Within DFT (PBEsol), Ca2Ge2Bi (space group P4/mbm) is found to have a ΔHf of -0.63 eV atom⁻¹.
Within DFT (r2SCAN), ScTi₂N₂ (space group Immm, No. 71) is found to have a ΔHf of -1.70 eV atom⁻¹.